Σ25 (534)[11-2] symmetric tilt grain boundary in fcc Al | LAK + Landauer transport (remark: the same calculation in r2SCAN missed its lab check) | specific resistance: 0.389 fΩ m² | mean electron reflection probability: 34.7 % | Landauer conductance per area: 0.8919 ×10¹⁵ S/m²
rutile cell of 12 TiO₂ formula units with 1 Ti replaced with Zn and 1 O atom removed, lowest-energy config. found, stress = 0, SG Pm, ideal rutile axes a ≤ b | DFT (LDA) (remark: not checked against measurements; undoped rutile TiO2 comes out much too soft; includes local shifts around the defects) | mean polar displacement of Ti along a: 0.005 Å | mean polar displacement of Ti along b: 0.005 Å | mean polar displacement of Ti along c: 0.065 Å
Ge (Fd-3m) with Sb on 1.85% of the Ge sites (8.1×10²⁰ cm⁻³), periodic array of neutral dopants, at the undoped r2SCAN lattice, no spin-orbit coupling, conduction band edge taken at L | LAK on r²SCAN geometries (remark: the same calculation in HSE06 missed its lab check) | theoretical change in the band gap on doping (between the host-like band edges): -0.009 eV
amorphous Si3N4 with 4.3 NH2 and 4.3 NH per nm², reaction N-H* + WF6 → N-WF5* + HF, 1.16 nm² cell | r²SCAN+rVV10 (remark: not checked against measurements; its edge-sharing tetrahedra may be unusually reactive; one patch of a glass that a learned potential made; the slab has a lower form) | reaction energy (from the separated reactants to the adsorbed products): -0.49 eV | reaction energy (from the separated reactants to the separated products): -0.14 eV | desorption energy of the gaseous product: 0.35 eV
dissociative electron capture by gaseous RuH₂(PF₃)₄ to form the RuH₂(PF₃)₃⁻ anion and neutral PF₃ | B2GP-PLYP-D3(BJ)//ωB97X-D3(BJ) (remark: not checked against measurements) | thermochemical threshold energy at 0 K: -0.34 eV
Al₄Zr₅ in P6₃/mcm, hexagonal, at the r2SCAN equilibrium geometry | LAK + Boltzmann transport with a constant mean free path (remark: not checked against measurements) | transverse orbital magnetoresistance Δρ/ρ (averaged over three axes, with field times mean free path at 100 T nm): 3.4 % | transverse orbital magnetoresistance Δρ/ρ (averaged over three axes, with field times mean free path at 1000 T nm): 55 % | longitudinal orbital magnetoresistance Δρ/ρ (averaged over three axes, with field times mean free path at 100 T nm): 1.5 % | longitudinal orbital magnetoresistance Δρ/ρ (averaged over three axes, with field times mean free path at 1000 T nm): 21 %
2H-MoS2 in P63/mmc, K on Mo's site | hybrid DFT (HSE06) (remark: not converged with the cell's size; a lower state may be missing) | zero phonon line (electron capture at charge -1): 0.80 eV | relaxation energy (electron capture at charge -1): 0.19 eV | mean phonon energy (electron capture at charge -1): 23 meV | lower bound on the Huang Rhys factor (electron capture at charge -1): 8.1 | classical barrier to nonradiative capture (electron capture at charge -1): 0.51 eV | emission peak if radiative (electron capture at charge -1): 0.61 eV
bare Cu(111) vs. the (0001) face of β-Si₃N₄ with 6.0 OH and 6.0 NH per nm², initial uptake of HfI4 with no inhibitor, 10 Pa precursor partial pressure | transition-state theory on optB88-vdW//r²SCAN+rVV10 (no better than guessing on published processes) (remark: r2SCAN+rVV10 missed its lab check on sticking probabilities; first steps on ideal surfaces, not a film's selectivity; the slab has a lower form; this approach missed its lab check on selectivity; uptake on Cu(111) may be too high; uptake on hydroxylated Si3N4 may be too low) | log10 of the uptake rate on Cu(111) over that on hydroxylated Si3N4 (250 °C): 4.4 | log10 of the uptake rate on Cu(111) over that on hydroxylated Si3N4 (350 °C): 3.7
otherwise H-saturated Si(001)(2×1), reaction BH3(g) → BH2* + H* (dissociative adsorption; BH2 goes to the Ge atom and H to the Si atom) at the two atoms of one dimer (bare Si and bare Ge), 2.36 nm² simulation cell | ωB97M-V//r²SCAN+rVV10 (remark: not checked against measurements; other bonds change too) | reaction energy (from the separated reactants to the product): -2.09 eV
isolated Br⁰–In⁰ atom pair, lowest potential curve found, separated-atom asymptote set to zero | scalar-relativistic PBE0 (remark: not checked against measurements) | interaction energy (2.2 Å apart): -3.283 eV
indium-doped wurtzite Ga₀.₇₅Sc₀.₂₅N (4.17% of cation sites), stress-free, Ga₃₄Sc₁₂In₂N₄₈ SQS supercell, one configuration | hybrid DFT (HSE06) (remark: not checked against measurements) | static permittivity perpendicular to c (at fixed strain): 10.14 | static permittivity along c (at fixed strain): 12.19
W-site La in amorphous WN, sample mean, one value per site | PBEsol on r²SCAN geometries (remark: not checked against measurements; a learned potential made the glass; only 1 site gave a value; sites were chosen for an easy hop of the host's atom) | barrier to hop into a neighbouring W vacancy: 0.46 eV | activation energy of the vacancy hop relative to W's own (barrier difference less binding): -0.96 eV
amorphous InGaO_x (In/Ga = 1/2), O atom (bonded to 2 In and 1 Ga; 3.87 Å from the defect) at an O vacancy holding one H (charge -1; as H on metal; the missing O was bonded to 2 In and 2 Ga; nearest metals Ga at 1.9 Å, Ga at 2.4 Å, In at 2.5 Å, In at 2.6 Å and In at 2.7 Å) | LAK on r²SCAN geometries (remark: such values missed their lab check; a learned potential made the glass; metals trap two of the electrons, and in HSE06 such forms are almost never as stable as charge +1) | quadrupole coupling C_Q of ¹⁷O: 5.33 MHz
gaseous PbMe4, name: tetramethyllead | ωB97M-V//ωB97X-D3(BJ) (remark: not checked against measurements) | vertical ionization energy: 9.08 eV | adiabatic ionization energy: 8.15 eV
fluorinated α-phase Al₂O₃(0001) with 10.2 F per square nanometre, reaction Al* + 3 F* + 2 Si(CH3)3(OCH3)(g) → Al vacancy + AlF(OCH3)2(g) + 2 SiF(CH3)3(g) at a top Al atom (originally bonded to 3 F and 3 O), rebuilt surface structure, A_cell = 1.37 nm² | ωB97M-V//r²SCAN+rVV10 (remark: r2SCAN+rVV10 missed its lab check on which materials etch; the starting site has a lower form; the surface has many rebuilt forms, and lower ones may exist) | overall reaction energy per atom removed: 4.52 eV
ferroelectric orthorhombic HfO₂, Ce on the Hf site, at the chemical-potential limit giving the lowest formation energy, Δμ(Ce) = -5.24 eV, Δμ(Hf) = -5.42 eV (elemental references) | r²SCAN with HSE06 band edges (remark: not checked against measurements) | formation energy with Fermi level at valence band top (charge 0): 0.77 eV | formation energy with Fermi level at valence band top (charge -1): 4.46 eV | formation energy with Fermi level at valence band top (charge -2): 10.16 eV | formation energy with Fermi level in mid gap: 0.77 eV